First-principles data

r2SCAN+rVV10 gives the reaction Si2H6(g) + H* → Si2H5* + H2(g) (exchange with a surface group; the molecule's Si atom gives one of its own H atoms to the leaving group, and takes the surface's) at a surface Ge atom on H-passivated Ge(110) (1.36 nm² surface cell) a Si-Ge distance at the transition state (a bond that the reaction forms) of 3.83 Å, a Si-H distance at the transition state (a bond that the reaction forms) of 3.00 Å, a H-H distance at the transition state (a bond that the reaction forms) of 1.07 Å, a Si-H distance at the transition state (a bond that the reaction breaks, shorter of two) of 1.56 Å, a Si-H distance at the transition state (a bond that the reaction breaks, longer of two) of 1.64 Å and a Ge-H distance at the transition state (a bond that the reaction breaks) of 1.54 Å.